the tetragonal CoIr (001) surface in I41/amd (t_film = 3.7 Å) was studied in HISS (remark: doubtful), where its net spin moment equals 1.82 Bohr magnetons per atom. Within vdW-DF2, the tetragonal CrBr2 (001) surface in P42/mnm (t_film = 7.5 Å) is found to have a net spin moment of 1.33 Bohr magnetons per atom. Within DFT-PBEsol, tetragonal NiPtFe2 in I4/mmm is found to have a net spin moment of 1.60 Bohr magnetons per atom. Within DFT (LDA), tetragonal PdRh6Cr in P4/mmm (remark: doubtful) is found to have a net spin moment of 0.08 Bohr magnetons per atom. the tetragonal Co2PdGe2 (100) surface in P4/mbm (t_film = 6.8 Å) was studied in DFT-PBEsol, where its net spin moment equals 0.21 Bohr magnetons per atom. Within DFT-r2SCAN, a film, in (100) orientation, of Ni8Nb (roughly 11 Å in thickness, a {110} face of the cubic parent, outermost nickel substituted with cobalt) is found to have a net spin moment of 0.62 Bohr magnetons per atom. Within DFT-r2SCAN, FeRuRh8Ni2 in Cm is found to have a net spin moment of 0.68 Bohr magnetons per atom. A film, in (001) orientation, of RuMgO4 (film thickness ca. 8 Å, Miller indices {101} in the underlying tetragonal lattice, S substitution at the outermost O positions) was studied in DFT-PBEsol (remark: doubtful: the cells may be in different spin or electronic states, so their differences needn't come from the stated change), where its net spin moment equals 0.19 Bohr magnetons per atom. monoclinic VTi2Se6 in C2/m was studied in mBEEF, where its net spin moment equals 0.16 Bohr magnetons per atom. the tetragonal Fe4ScSi2 (001) surface in P42/mnm (t_film = 5.6 Å) was studied in DFT-HSE06, where its net spin moment equals 1.59 Bohr magnetons per atom. the tetragonal PtCo2 (110) surface in I4/mmm (t_film = 3.7 Å) was studied in BEEF-vdW, where its net spin moment equals 1.44 Bohr magnetons per atom. rhombohedral MnPbAg2Cl6 in R-3 was studied in PBEsol+U, where its net spin moment equals 0.50 Bohr magnetons per atom. Within DFT-r2SCAN, the tetragonal Ir4Mn (001) surface in I4/m (t_film = 5.7 Å) (remark: not the ground state) is found to have a net spin moment of 0.54 Bohr magnetons per atom. Within DFT-PBEsol, the monoclinic NiY2F8 (110) surface in C2/m (t_film = 16.5 Å) is found to have a net spin moment of 0.18 Bohr magnetons per atom. Within DFT-PBEsol, the (10-10) surface of K2AgNiBr6 in R-3 (6.3 Å film) is found to have a net spin moment of 0.22 Bohr magnetons per atom. tetragonal Al3Co4Fe in P4/mmm was studied in DFT-r2SCAN, where its net spin moment equals 0.68 Bohr magnetons per atom. the rhombohedral IrKF6 (11-20) surface in R-3m (t_film = 11.4 Å) was studied in DFT-PBEsol, where its net spin moment equals 0.25 Bohr magnetons per atom. A (0001) film of TaRu3 (about 9 Å thick, with Co for the outermost Ru) was studied in DFT-PBEsol, where its net spin moment equals 0.39 Bohr magnetons per atom. the tetragonal IrCs2ClBr5 (100) surface in I4mm (t_film = 14.7 Å) was studied in DFT (LDA), where its net spin moment equals 0.11 Bohr magnetons per atom. monoclinic CoMn6Ge in C2/m was studied in DFT-PBEsol, where its net spin moment equals 1.04 Bohr magnetons per atom. tetragonal Ni2Pd3Fe3Mn2 in P4mm was studied in DFT-r2SCAN (remark: not the ground state), where its net spin moment equals 2.01 Bohr magnetons per atom. The (110) surface of Rh3Co7 in Amm2 (5.8 Å film) was studied in HISS, where its net spin moment equals 1.72 Bohr magnetons per atom. The (110) surface of Mg13Mn in C2/m (14.2 Å film) was studied in DFT-r2SCAN (remark: not the ground state), where its net spin moment equals 0.25 Bohr magnetons per atom. Within vdW-DF2, tetragonal Rh6MnCr in P4/mmm is found to have a net spin moment of 0.44 Bohr magnetons per atom. Within rev-vdW-DF2, a two-dimensional (2D) nanosheet of monoclinic Sn2VSe6 in C2/m (1 layer thick) is found to have a net spin moment of 0.09 Bohr magnetons per atom. tetragonal Au2Co8TiSc in P-4m2 was studied in DFT-PBEsol, where its net spin moment equals 0.84 Bohr magnetons per atom. the tetragonal Cu2PtCo (100) surface in I4/mmm (t_film = 7.3 Å) was studied in DFT-PBEsol, where its net spin moment equals 0.54 Bohr magnetons per atom. The (101) surface of BaGd2PdO5 in P4/mbm (8.7 Å film) was studied in DFT-HSE06, where its net spin moment equals 1.56 Bohr magnetons per atom. Within DFT-HSE06, Heusler InCu2Ce is found to have a net spin moment of 0.26 Bohr magnetons per atom. HfU3N4 in Pm-3m was studied in DFT (LDA), where its net spin moment equals 0.26 Bohr magnetons per atom. A two-dimensional (2D) nanosheet of monoclinic MnGeSe4 in P2/m (1 layer thick) was studied in DFT-HSE06, where its net spin moment equals 0.46 Bohr magnetons per atom. Within optPBE-vdW, the tetragonal Fe3Ti2Sc (101) surface in P4/mmm (t_film = 11.2 Å) is found to have a net spin moment of 0.26 Bohr magnetons per atom.